Crystal  System  Theory  Remark  Result
reaction TiCpN* → Ti(Cp)* + N* on N/Ti-terminated TiN(100)  -  harmonic transition-state theory on optB88-vdW//rev-vdW-DF2  the same calculation in rev-vdW-DF2 missed its lab check on barriers  200 °C forward rate constant, log10(k/s⁻¹) -18.1; 300 °C forward rate constant, log10(k/s⁻¹) -12.6; 400 °C forward rate constant, log10(k/s⁻¹) -8.6; base-10 logarithm of the per-site reverse rate constant in s⁻¹ at 300 °C and unit coverages 11.9
MoO2(NH)Br(ad) → MoO2(NH)(ad) + Br(ad) on β-Mo2N(001) (Mo/N-terminated)  -  harmonic transition-state theory on r2SCAN+rVV10//rev-vdW-DF2  the same calculation in rev-vdW-DF2 missed its lab check on barriers; the program warned about an electronic state  200 °C forward rate constant, log10(k/s⁻¹) 12.0; 300 °C forward rate constant, log10(k/s⁻¹) 12.1; 400 °C forward rate constant, log10(k/s⁻¹) 12.2; base-10 logarithm of the per-site reverse rate constant in s⁻¹ at 300 °C and unit coverages 11.2
elementary step CHOH* + * → CH* + OH* on Ir(111)  -  harmonic transition-state theory on optB88-vdW//rev-vdW-DF2  the same calculation in rev-vdW-DF2 missed its lab check on barriers  200 °C forward rate constant, log10(k/s⁻¹) 6.3; 300 °C forward rate constant, log10(k/s⁻¹) 7.3; 400 °C forward rate constant, log10(k/s⁻¹) 8.1; base-10 logarithm of the per-site reverse rate constant in s⁻¹ at 300 °C and unit coverages 5.5
C2H5* → CH3CH* + H* on the Si-terminated (10-11) surface of hexagonal MoSi2  -  harmonic transition-state theory on r2SCAN+rVV10//rev-vdW-DF2  the same calculation in rev-vdW-DF2 missed its lab check on barriers  200 °C forward rate constant, log10(k/s⁻¹) 4.8; 300 °C forward rate constant, log10(k/s⁻¹) 6.1; 400 °C forward rate constant, log10(k/s⁻¹) 7.0; base-10 logarithm of the per-site reverse rate constant in s⁻¹ at 300 °C and unit coverages 4.7
elementary step CF3CO* + * → CF3* + CO* on Rh(111)  -  harmonic transition-state theory on optB88-vdW//rev-vdW-DF2  the same calculation in rev-vdW-DF2 missed its lab check on barriers  200 °C forward rate constant, log10(k/s⁻¹) -0.9; 300 °C forward rate constant, log10(k/s⁻¹) 1.6; 400 °C forward rate constant, log10(k/s⁻¹) 3.4; base-10 logarithm of the per-site reverse rate constant in s⁻¹ at 300 °C and unit coverages -7.7
H loss from cyclo[CH2CH2CH2CH2CHCH]* to the surface, giving cyclo[CH2CH2CH2CHCHCH]* + H*, on Ru(0001)  -  harmonic transition-state theory on r2SCAN+rVV10//rev-vdW-DF2  the same calculation in rev-vdW-DF2 missed its lab check on barriers  200 °C forward rate constant, log10(k/s⁻¹) 12.8; 300 °C forward rate constant, log10(k/s⁻¹) 12.8; 400 °C forward rate constant, log10(k/s⁻¹) 12.9; base-10 logarithm of the per-site reverse rate constant in s⁻¹ at 300 °C and unit coverages 5.9; log10 of the fraction of gas-phase collisions with the surface that lead to reaction at 300 °C 0.0
elementary step MoCl* → Mo* + Cl* on Mo(110) in the presence of 14.3 preadsorbed Si* per nm²  1.12 nm² cell  harmonic transition-state theory on RPBE//rev-vdW-DF2  the surface itself rearranges; the barrier may be too high, as the path starts above the reactants' lowest state  200 °C forward rate constant, log10(k/s⁻¹) 5.0; 300 °C forward rate constant, log10(k/s⁻¹) 6.2; 400 °C forward rate constant, log10(k/s⁻¹) 7.1; base-10 logarithm of the per-site reverse rate constant in s⁻¹ at 300 °C and unit coverages 8.7
CHCHC* → C2H2* + C* on Si-terminated TiSi2(111) in the C54 structure  -  harmonic transition-state theory on optB88-vdW//rev-vdW-DF2  the same calculation in rev-vdW-DF2 missed its lab check on barriers; the saddle has no imaginary mode on a rigid slab  200 °C forward rate constant, log10(k/s⁻¹) 1.2; 300 °C forward rate constant, log10(k/s⁻¹) 3.3; 400 °C forward rate constant, log10(k/s⁻¹) 4.8